Simulation summary

Task: estimate the WC result for a (010)-oriented surface of orthorhombic iron diantimonide (Pnnm, orthorhombic) (16.3 Å film).
Answer: density of states within about 0.2 eV of the Fermi level 0.870 states/eV per atom, spin polarisation near the Fermi level -35.49 % and largest spin moment on one atom 2.000 μB

Q: What does r²SCAN give for tetragonal Ga2 In1 N4 Y1 (I-4, tetragonal)?
A: The calculated widest gap near the Fermi level is 1.685 eV and the calculated gap between filled and empty levels is 1.685 eV.